r²SCAN predicts that CuNb2O6 (I222) has an energy of formation of -2.39 eV per atom.
r²SCAN gives tetragonal barium lanthanum manganese nitride (BaLa2MnN5) (I4/mcm) an energy of formation of -1.04 eV per atom.
r2SCAN+rVV10 gives K3Cu2SiAs3 (P-62m) an energy of formation of -0.43 eV per atom.
r²SCAN predicts that orthorhombic AsClHgZn (Pna2_1) has an energy of formation of -0.58 eV per atom.
r²SCAN gives tetragonal BHf5N4 (I4/m) an energy of formation of -1.72 eV per atom.
r²SCAN gives Na4Al3Ge3O12Br (P-43n) an energy of formation of -2.40 eV per atom.
LDA predicts that rhombohedral erbium indium oxide (Er7In9O24) (R-3) has an energy of formation of -2.77 eV per atom.
r²SCAN gives tetragonal K2Pd intermetallic (I4/mmm) an energy of formation of 0.18 eV per atom.
r²SCAN predicts that rhombohedral yttrium nickel hydride (YNiH6) (R-3m) has an energy of formation of -0.28 eV per atom.
r2SCAN+U gives monoclinic calcium iron oxide (Ca4FeO5) (C2/m) an energy of formation of -2.89 eV per atom.
r²SCAN predicts that orthorhombic Be6O8Si (Cmc2_1) has an energy of formation of -2.94 eV per atom.
r²SCAN predicts that tetragonal Br7N8NbSTi7 (P4mm) has an energy of formation of -1.49 eV per atom.
r2SCAN+rVV10 gives MnAlSi (C2/c) an energy of formation of -0.24 eV per atom.
r2SCAN+rVV10 gives orthorhombic indium tin arsenide (InSn3As) (Imm2) an energy of formation of -0.10 eV per atom.
r2SCAN+U gives Ni(BrO3)2 (Pa-3) an energy of formation of -0.18 eV per atom.
HSE gives rhombohedral lanthanum aluminium oxide an energy of formation of -3.44 eV per atom. In experiments on LaAlO3 (R-3c), the formation enthalpy is -3588 kJ/mol for La2Al2O6, or -3.7185 eV/atom (298 K).